First-principles data

Task: estimate the DD-r2SCANH with spin-orbit coupling result for La4Au2O9 (Pbcn, no. 60).
Answer: difference between the lowest direct and fundamental band gaps (E_dir − Eg) in DD-r2SCANH 0.01 eV